tetragonal CaHF (space group P4/nmm), gap: HSE06 | the Bethe-Salpeter equation (on r2SCAN's bands, from HSE06's gap) | energy of the lowest optically active exciton (with Eg from HSE06) 3.64 eV
rhombohedral NaCdF3 (space group R3c), gap: HSE06 | the Bethe-Salpeter equation (on r2SCAN's bands, from HSE06's gap) | energy of the lowest optically active exciton (with Eg from HSE06) 5.12 eV
monoclinic Rb2LiVO4 (space group Cc), gap: HSE06 | the Bethe-Salpeter equation (on r2SCAN's bands, from HSE06's gap) | energy of the lowest optically active exciton (with Eg from HSE06) 3.20 eV
LaNbO4 (space group I41/a), gap: HSE06 | the Bethe-Salpeter equation (on r2SCAN's bands, from HSE06's gap) | energy of the lowest optically active exciton (with Eg from HSE06) 4.83 eV
tetragonal K2TlCl3 (space group P4/mmm), gap: HSE06 | the Bethe-Salpeter equation (on r2SCAN's bands, from HSE06's gap) | energy of the lowest optically active exciton (with Eg from HSE06) 4.12 eV